{"formula": "Ti2MoIn", "sg": "No. 123", "xc": "r2SCAN meta-GGA", "resistivity at 300 K of a square wire 8 nm wide in r2SCAN, with any correction for spin-orbit coupling [μΩ cm]": 50.8, "Drude lifetime of the electrons at 300 K [fs]": 10.0, "phonon-limited resistivity at 77 K by Ziman's formula in r2SCAN, with any correction for spin-orbit coupling [μΩ cm]": 4.72, "plasma energy in r2SCAN [eV]": 3.72, "rise of the phonon-limited resistivity with temperature at 300 K in r2SCAN, with any correction for spin-orbit coupling [% per K]": 0.372, "ratio of the highest to the lowest resistivity by direction in r2SCAN, with any correction for spin-orbit coupling": 1.16}
{"formula": "Sc3CuO", "sg": "No. 63", "xc": "r2SCAN meta-GGA", "resistivity at 300 K of a square wire 8 nm wide in r2SCAN, with any correction for spin-orbit coupling [μΩ cm]": 82.2, "Drude lifetime of the electrons at 300 K [fs]": 8.37, "phonon-limited resistivity at 77 K by Ziman's formula in r2SCAN, with any correction for spin-orbit coupling [μΩ cm]": 13.49, "plasma energy in r2SCAN [eV]": 2.35, "rise of the phonon-limited resistivity with temperature at 300 K in r2SCAN, with any correction for spin-orbit coupling [% per K]": 0.380, "ratio of the highest to the lowest resistivity by direction in r2SCAN, with any correction for spin-orbit coupling": 3.73}
{"formula": "Sc2GeS", "sg": "R-3m", "xc": "r2SCAN meta-GGA", "resistivity at 300 K of a square wire 8 nm wide in r2SCAN, with any correction for spin-orbit coupling [μΩ cm]": 61.1, "Drude lifetime of the electrons at 300 K in r2SCAN, with any correction for spin-orbit coupling [fs]": 23.2, "phonon-limited resistivity at 77 K by Ziman's formula in r2SCAN, with any correction for spin-orbit coupling [μΩ cm]": 2.65, "plasma energy in r2SCAN, with any correction for spin-orbit coupling [eV]": 2.86, "rise of the phonon-limited resistivity with temperature at 300 K in r2SCAN, with any correction for spin-orbit coupling [% per K]": 0.390, "ratio of the highest to the lowest resistivity by direction in r2SCAN, with any correction for spin-orbit coupling": 1.21}
{"formula": "ZnIn5S8", "sg": "No. 216", "case": "spin-orbit: if heavy", "xc": "r2SCAN meta-GGA", "resistivity at 300 K of a square wire 8 nm wide in r2SCAN, with any correction for spin-orbit coupling [μΩ cm]": 104.7}
{"formula": "Ag4Zn3", "sg": "No. 139", "xc": "r2SCAN meta-GGA", "resistivity at 300 K of a square wire 8 nm wide in r2SCAN, with any correction for spin-orbit coupling [μΩ cm]": 14.2, "Drude lifetime of the electrons at 300 K in r2SCAN, with any correction for spin-orbit coupling [fs]": 13.1, "phonon-limited resistivity at 77 K by Ziman's formula in r2SCAN, with any correction for spin-orbit coupling [μΩ cm]": 1.00, "plasma energy in r2SCAN, with any correction for spin-orbit coupling [eV]": 8.66, "rise of the phonon-limited resistivity with temperature at 300 K in r2SCAN, with any correction for spin-orbit coupling [% per K]": 0.346, "ratio of the highest to the lowest resistivity by direction in r2SCAN, with any correction for spin-orbit coupling": 1.20}
{"formula": "Sc2ZnGa5", "sg": "No. 55", "xc": "r2SCAN meta-GGA", "resistivity at 300 K of a square wire 8 nm wide in r2SCAN, with any correction for spin-orbit coupling [μΩ cm]": 27.0, "Drude lifetime of the electrons at 300 K [fs]": 13.2, "phonon-limited resistivity at 77 K by Ziman's formula in r2SCAN, with any correction for spin-orbit coupling [μΩ cm]": 1.71, "plasma energy in r2SCAN [eV]": 5.66, "rise of the phonon-limited resistivity with temperature at 300 K in r2SCAN, with any correction for spin-orbit coupling [% per K]": 0.366, "ratio of the highest to the lowest resistivity by direction in r2SCAN, with any correction for spin-orbit coupling": 1.13}
{"formula": "Ti3ZnN", "sg": "No. 63", "xc": "r2SCAN meta-GGA", "resistivity at 300 K of a square wire 8 nm wide in r2SCAN, with any correction for spin-orbit coupling [μΩ cm]": 28.9, "Drude lifetime of the electrons at 300 K in r2SCAN, with any correction for spin-orbit coupling [fs]": 10.5, "phonon-limited resistivity at 77 K by Ziman's formula in r2SCAN, with any correction for spin-orbit coupling [μΩ cm]": 4.48, "plasma energy in r2SCAN, with any correction for spin-orbit coupling [eV]": 3.25, "rise of the phonon-limited resistivity with temperature at 300 K in r2SCAN, with any correction for spin-orbit coupling [% per K]": 0.401, "ratio of the highest to the lowest resistivity by direction in r2SCAN, with any correction for spin-orbit coupling": 6.02}
{"formula": "DyCu2Al", "sg": "No. 194", "xc": "r2SCAN meta-GGA", "resistivity at 300 K of a square wire 8 nm wide in r2SCAN, with any correction for spin-orbit coupling [μΩ cm]": 27.5, "Drude lifetime of the electrons at 300 K in r2SCAN, with any correction for spin-orbit coupling [fs]": 9.3, "phonon-limited resistivity at 77 K by Ziman's formula in r2SCAN, with any correction for spin-orbit coupling [μΩ cm]": 3.65, "plasma energy in r2SCAN, with any correction for spin-orbit coupling [eV]": 4.98, "rise of the phonon-limited resistivity with temperature at 300 K in r2SCAN, with any correction for spin-orbit coupling [% per K]": 0.358, "ratio of the highest to the lowest resistivity by direction in r2SCAN, with any correction for spin-orbit coupling": 1.97}